{"compound": "HfTaGaC", "space_group": "P-3m1", "system": "ε_biax = +0.5% in the (11-20) plane", "method": "DFT (PBEsol)", "softest optical mode frequency at q = 0 (negative if unstable) [cm⁻¹]": 57.18}
{"compound": "Ta2Si", "space_group": "I4/mcm", "system": "uniaxially strained by +1.2% along [100]", "method": "DFT (PBEsol)", "softest optical mode frequency at q = 0 (negative if unstable) [cm⁻¹]": 110.1}